Formula  Symmetry  Case  Theory  Remark  Result
SiF2I adsorbed on Si-terminated C49-TiSi2(021) (axes a < c < b)  -  -  rev-vdW-DF2  this method missed its lab check; a pose with a barely broken bond is lower; some starts fell apart, so it may be short-lived  formation energy (against HF(g), SiH4(g), HI(g) and H2(g)) -3.96 eV
rocksalt magnesium oxide  -  K-on-Mg substitution (K<sub>Mg</sub>), -1 charge state, 1 × 10²⁰ defects per cm³, excluding phonon scattering by free carriers  PBEsol (partly with r2SCAN force constants) + T-matrix and Boltzmann transport  the same calculation in r2SCAN missed its lab check on dopants that give free carriers; the defect's scattering is probably a little low  lattice thermal conductivity at 300 K (free paths limited by boundaries to 20 nm) 16.7 W/(m K); lattice thermal conductivity at 300 K (free paths limited by boundaries to 100 nm) 26.1 W/(m K); lattice thermal conductivity at 300 K (free paths limited by boundaries to 1000 nm) 34.9 W/(m K)
molecular H<sub>2</sub> interstitial defect in a-Ga<sub>2</sub>O<sub>3</sub>  -  E<sub>C</sub> − E<sub>F</sub> = 0 eV, reference: H<sub>2</sub>(g)  DFT (r2SCAN)  a learned potential made the glass; not checked against measurements  standard deviation over sites beside voids of the formation energy (charge 0, where H2 stays whole) 0.14 eV
otherwise H-terminated 4H-SiC(11-20)  -  reaction SiHCl(g) → SiHCl* (addition to dangling bonds; one Si atom bonds to the bare site) at a bare Si atom, H adsorbed on a neighbouring C atom, 1.07 nm² slab cell  ωB97M-V//r2SCAN+rVV10 with a CCSD(T) cluster correction  not checked against measurements  reaction energy (from the separated reactants to the product) -2.22 eV
m-HfO<sub>2</sub> (100) slab in vacuum (P21/c, 3 cation layers)  -  without adsorbed species  one-shot HSE06 on r2SCAN+rVV10 orbitals and geometries  not checked against measurements; it may have no barrier to the lower form; only metastable; the k-mesh can miss a band edge  ionisation energy (face with the higher vacuum level) 7.58 eV; ionisation energy (face with the lower vacuum level) 6.44 eV; electron affinity (face with the higher vacuum level) 3.40 eV; electron affinity (face with the lower vacuum level) 2.26 eV; calculated band gap (counting any surface states) 4.18 eV
B2 MgAu  Pm-3m  r2SCAN structure  DFT (r2SCAN)  -  ballistic conductance per area (across the (001) plane) 0.818 ×10¹⁵ S/m²; ballistic conductance per area (across the (110) plane) 0.852 ×10¹⁵ S/m²; ballistic conductance per area (across the (111) plane) 0.897 ×10¹⁵ S/m²
gaseous ZnEt2(NH3)  -  name: amminediethylzinc  B2GP-PLYP-D3(BJ)//ωB97X-D3(BJ)  not checked against measurements; more diffuse functions might bind the anion more; the ion is at best metastable; a dipole-bound anion wouldn't show in this basis  adiabatic electron affinity (the anion is in loosely held pieces) -0.59 eV
Ge-terminated Si(001)-(2×1), clean apart from the reaction site, with Ge as the top atomic layer  -  reaction SiH3* → SiH2* + H* (decomposition of an adsorbed fragment; the group's H moves to a surface Ge atom that is three or more bonds from its site, and its Si atom bonds to a surface Ge atom that is two bonds from its site) at the two atoms of one dimer (Ge-SiH3 and Ge-H), surface cell area 2.36 nm²  RPBE//r2SCAN+rVV10  not checked against measurements; a state with two lone dangling bonds may have a lower, spin-polarized form  reaction energy 0.58 eV
formation of the TeO⁺/O⁻ ion pair in electron collisions with free TeO<sub>2</sub> molecules  -  -  B2GP-PLYP-D3(BJ)//ωB97X-D3(BJ)  not checked against measurements  thermochemical threshold energy at 0 K 11.54 eV
cubic boron arsenide  -  Ni-on-B substitution (Ni<sub>B</sub>), best-case growth conditions for incorporation, μ_Ni = -0.82 eV and μ_B = -0.24 eV with the elemental standard states as zero  r2SCAN with HSE06 band edges  not checked against measurements  formation energy with Fermi level at valence band top (charge +1) 2.22 eV; formation energy with Fermi level at valence band top (charge 0) 2.56 eV; formation energy with Fermi level at valence band top (charge -1) 3.44 eV; formation energy with Fermi level at valence band top (charge -2) 5.21 eV; formation energy with Fermi level in mid gap 2.53 eV
AlN(0001) with three NH<sub>2</sub> and one NH<sub>3</sub> per four surface Al atoms  -  reaction NH2* + butanal → N=C4H8* + H2O, 1.00 nm² surface unit cell  rev-vdW-DF2//r2SCAN+rVV10  r2SCAN+rVV10 missed its lab check on barriers; a higher saddle may lie on the way; a lower path may exist; a lower, reacted state exists; other bonds change too; the polar slab has an unscreened field  activation barrier (from the adsorbed state) 2.01 eV
breaking of the Si-Ge bond in a cluster model of SiGe, Si(GeH<sub>3</sub>)(OH)<sub>2</sub>-GeH<sub>3</sub>, by HF with H<sub>3</sub>O⁺ participation in the aqueous phase  -  associative route in 1 M pre-associated etchant with 3 extra explicit solvent waters  LC-ωPBE-D3(BJ)/SMD//B3LYP-D4  this method missed its lab check; ωB97M-V's barriers for Ge and SiGe are far above those from measured etch rates  Gibbs energy barrier at 25 °C (largest rise from the reactants or any minimum reached first) 97.2 kJ/mol; log10 of the Eyring rate per bond in s⁻¹ (25 °C, 1 mol/L of preassociated etchant) -4.2
H at an interstitial site in amorphous In-Ga-Zn oxide (In:Ga:Zn = 2:1:3 at. ratio)  -  site-averaged (4 sites) with 1 In + 1 Zn in the surrounding shell  hybrid DFT (HSE06)  a learned potential made the glass; probably too shallow; leaves out levels buried in the valence band  filled Kohn-Sham level of H relative to the conduction band minimum (charge -1) -1.81 eV
substitutional F on the O site in amorphous In-Zn-O (In:Zn = 1:3)  -  averaged over sites  hybrid DFT (HSE06)  a learned potential made the glass; not checked against measurements; the sites that gave a value needn't be typical  reaction energy of filling the O vacancy (negative if favourable) (from ½F2, charge 0 when empty and +1 when filled, Fermi level at the conduction band minimum) -4.57 eV; reaction energy of filling the O vacancy (negative if favourable) (from ½F2, charge +2 when empty and +1 when filled, Fermi level at the conduction band minimum) -4.12 eV
amorphous In-Ga-Zn oxide (In:Ga:Zn = 1:1:4)  -  O atom (bonded to 1 Ga and 3 Zn at 1.88 to 2.33 Å), defect-free, quenched sample 1  LAK on r2SCAN geometries  such values missed their lab check; a learned potential made the glass  quadrupole coupling C_Q of ¹⁷O 2.54 MHz
bare Ru(0001) surface versus a methylated amorphous SiO<sub>2</sub> surface used to model SiOCH, with 2.8 Si-CH<sub>3</sub> and 1.4 OH per nm²  -  initial uptake of bis(ethylcyclopentadienyl)ruthenium after the inhibitor iodoethane (100 Pa; a layer with a one-molecule gap in each cell wherever it stays), at 10 Pa precursor  transition-state theory on rev-vdW-DF2//r2SCAN+rVV10 (no better than guessing on published processes)  this method missed its lab check on sticking probabilities; first steps on ideal surfaces, not a film's selectivity; one patch of a glass that a learned potential made; the limits are for a further step that takes 1 s or no time; the slab may have a lower form; this approach missed its lab check on selectivity; uptake on Ru(0001) may be too high; uptake on SiOCH may be too high  lower limit of log10 of the uptake rate on Ru(0001) over that on SiOCH (150 °C) 19.1; upper limit of log10 of the uptake rate on Ru(0001) over that on SiOCH (150 °C) 22.0